Computed values

CGe2NNb4 in P-3m1, no. 164 by r2SCAN => hyperbolic bandwidth 0.00 eV, interband ε2 averaged over 800–2500 nm 36
Ho5Co4Si14 in P21/c by r2SCAN => non-4f contribution to the total magnetic moment 1.38 μB per formula unit, μ₀M (excl. 4f moments) 0.044 T, percentage spin polarisation at EF without 4f moments 19
Sr2PdGa7 in P-4m2 by r2SCAN => Ga–Ga nearest-neighbor distance 2.57 angstrom, distance between the nearest palladium and gallium atoms 2.57 angstrom, distance between the nearest strontium and gallium atoms 3.33 angstrom
Se4SnZn2 in I-42m, no. 121 by r2SCAN+rVV10 => mn* parallel to the (001) plane 0.18 m_e, electron m* (∥ c) 0.26 m_e